At the r2SCAN+rVV10 level, the band of the bend of OH bonded to Ga (the lower in wavenumber of 2 such; one mode per cell) at the reacting site before the step O-H* + SiMe3(NMe2) → O-SiMe3* + HNMe2 on amorphous InGaZnO₄ with 6.9 OH/nm² (1.2 nm² surface cell) (remark: such values missed their lab check in r2SCAN+rVV10; one small patch, and a learned potential made the glass) shows a harmonic wavenumber of 826 cm-1.